[r2SCAN+D3(BJ)] C12H12S4 (space group C2/m), P = 4.5 GPa: average electron effective mass = 1.37 m₀
[mTASK] ZrSHCl (space group R3m) (remark: doubtful): average electron effective mass = 2.61 m₀
[r²SCAN] Ca2SnSe4 (space group Cmmm): average electron effective mass = 0.21 m₀
[rVV10] CI3F3Si (space group C2/m): average electron effective mass = 1.03 m₀
[AK13] Li12As2BiP (space group Imm2): average electron effective mass = 0.37 m₀
[r2SCAN+rVV10] Li2CdTe2 (space group P2_1/m), P = 1.5 GPa: average electron effective mass = 0.33 m₀
[r2SCAN+D3(BJ)-ATM] Na2SiMoN4 (space group I-4): average electron effective mass = 1.52 m₀
[r2SCAN+D3(BJ)] C18H10S4 (space group P-1), at 8 GPa: average electron effective mass = 0.51 m₀